{"formula": "tetragonal Ni9SbSi2", "sg": "P4/mmm", "case": "Sb_Si^0 defect, 48-atom supercell, elemental reference states", "xc": "r²SCAN", "formation enthalpy [eV]": 1.65}
{"formula": "quadruple perovskite CaCu3Mn4O12", "case": "Bi_Mn defect, 1 in every 8 substituted", "xc": "WC", "cell spin magnetic moment [μB]": 15.97, "maximum site-projected spin moment [μB]": 2.568}
{"formula": "tetragonal Mn-Ir compound MnIr8", "sg": "I4/mmm", "case": "Ru_Ir defect (next to 10 Ir and 2 Mn), 1 in every 24 substituted", "xc": "GGA-PBEsol", "average DOS within approximately ±0.4 eV of the Fermi level [states/eV per atom]": 0.886, "spin polarisation near the Fermi level [%]": 3.27, "maximum site-projected spin moment [μB]": 2.064}
{"formula": "orthorhombic Mg-La compound Mg3La4", "sg": "Cmmm", "case": "Cd_Mg defect, 1 in every 12 substituted", "xc": "SevenNet-0 (machine-learned potential)", "remark": "doubtful: it relaxed to a cell whose proportions differ from the given one's by over 8%", "substitutional energy [eV]": -0.38}
{"formula": "tetragonal strontium platinum gold germanide (Sr2Pt3AuGe4)", "sg": "P-4m2", "case": "In_Au defect, 1 in every 4 substituted", "xc": "r2SCAN+SOC", "average DOS within approximately ±0.4 eV of the Fermi level [states/eV per atom]": 0.407}
{"formula": "hexagonal Fe-Zn-Al compound FeZn2Al6", "sg": "P-62m", "xc": "GGA-PBEsol", "average DOS within approximately ±0.4 eV of the Fermi level [states/eV per atom]": 0.433}
{"formula": "Rh2Ir3Pt3", "sg": "C222", "xc": "DFT-LDA", "average DOS within approximately ±0.4 eV of the Fermi level [states/eV per atom]": 1.292}
{"formula": "monoclinic hafnium titanium vanadium selenide (HfTiVSe6)", "sg": "Cm", "case": "freestanding sheet, N = 2 layers", "xc": "HISS", "maximum site-projected spin moment [μB]": 1.825}
{"formula": "tetragonal francium tin iodide (Fr2SnI4)", "sg": "I4/mmm", "case": "(100) face, t_film = 12.3 Å", "xc": "SCAN+rVV10", "remark": "doubtful: it includes the strain energy of another functional's geometry", "E_surf [J/m²]": 0.10}
{"formula": "monoclinic lead cadmium telluride (Pb4CdTe5)", "sg": "C2/m", "case": "(100) face, t_film = 7.7 Å", "xc": "HISS", "calculated direct band gap [eV]": 1.146}
{"formula": "trigonal Pd-Ni-Au-Sn compound PdNi2Au3Sn6", "sg": "P-3m1", "case": "(10-10) face, t_film = 7.1 Å", "xc": "HSEsol", "calculated band-gap energy [eV]": 0.00}
{"formula": "AgPbI3", "sg": "Cmc21", "xc": "PET-OMAD-S+D3(BJ) (machine-learned potential)", "wavenumber of the lowest-lying optical phonon at the Brillouin zone centre (negative if imaginary) [1/cm]": 14.15}
{"formula": "trigonal potassium barium tantalum oxide (K2BaTa3O9)", "sg": "P-3m1", "case": "V_K^0 defect, 30-atom supercell, elemental reference states", "xc": "HSE", "remark": "doubtful: it includes the strain energy of another functional's geometry", "formation enthalpy [eV]": 1.29}
{"formula": "orthorhombic potassium cadmium fluoride (KCd2F5)", "sg": "Immm", "case": "Br_F defect (3-fold site), 1 in every 20 substituted", "xc": "r²SCAN", "lattice constant a [Å]": 3.554, "unit-cell parameter b [Å]": 5.793, "lattice parameter c [Å]": 11.92, "average of the 3 shortest interatomic distances from the doping site [Å]": 2.634, "volumetric strain based on volume per atom [%]": 5.161}
{"formula": "CrCo3", "sg": "P63/mmc", "xc": "GGA-PBEsol", "remark": "doubtful", "lattice constant a [Å]": 4.904, "lattice parameter c [Å]": 3.908}
{"formula": "tetragonal Sc-Pd-Ga compound Sc4PdGa3", "sg": "P4/mmm", "case": "Pd_Sc^0 defect (8-fold site), periodic cell with 32 atoms", "xc": "TM", "average DOS within approximately ±0.4 eV of the Fermi level [states/eV per atom]": 0.611}
{"formula": "tetragonal ordered Ba0.5Sr0.5", "sg": "I4_1/amd", "case": "(001) face, t_film = 9.6 Å", "xc": "HSE", "calculated band-gap energy [eV]": 0.00}
{"formula": "tetragonal IrLa2O2P2Ru", "sg": "P-4m2", "xc": "r²SCAN", "lattice constant a [Å]": 4.028, "lattice parameter c [Å]": 8.573}
{"formula": "tetragonal As4Ga2SiZn", "sg": "I-42m", "xc": "GGA-PBEsol", "V/N [Å3/atom]": 22.0}
{"formula": "tetragonal calcium zinc germanide (Ca5Zn4Ge)", "sg": "P4/mmm", "case": "(110) face, t_film = 7.6 Å", "xc": "r²SCAN", "work function Φ [eV]": 3.13}
{"formula": "monoclinic ordered HfS0.2Se1.8", "sg": "Cm", "case": "freestanding sheet, number of layers: 1", "xc": "r2SCAN+D3(BJ)", "calculated direct band gap [eV]": 1.096}
{"formula": "Ca2Al3", "sg": "Fdd2", "case": "(100) surface, 12.7 Å film", "xc": "r²SCAN", "average DOS within approximately ±0.2 eV of the Fermi level [states/eV per atom]": 0.580}
{"formula": "aluminum boride (AlB2)", "case": "film with its surfaces parallel to the (10-11) planes, around 10 Å in thickness", "xc": "HSE", "remark": "doubtful", "work function Φ [eV]": 4.30}
{"formula": "L10 IrNb", "case": "(101) face, t_film = 6.9 Å", "xc": "GGA-PBEsol", "remark": "doubtful: the cells may differ in a second way, such as a distortion that only some of them made, so their differences needn't come from the stated change", "E_surf [J/m²]": 2.70}